activated complex through which ReF₆ and Zn(C₂H₅)₂ exchange ligands in the gas phase to form Re(C₂H₅)F₅ and Zn(C₂H₅)F, doublet path / ωB97X-D3(BJ) / Zn···F separation in the nascent bond 2.71 angstrom / Mayer's bond order for the nascent zinc-fluorine bond 0.03